First-principles data

With r2SCAN, we obtain for trinickel boride (Pnma, #62) (temperature: 300 K) (remark: metallic, and in good metals electrons carry most of the heat; the lattice part leaves out scattering by electrons, so may be too high) a Wiedemann–Franz electronic thermal conductivity at 300 K of 43 W/m-K, a κ$_{L}$,a of 7.0 W/m-K, a lattice thermal conductivity along the b axis of 8.2 W/m-K and a lattice thermal conductivity κ$_{l}$ in the c direction of 5.3 W/m-K. Measurements on it find a thermal conductivity of 41.8 W/(m K).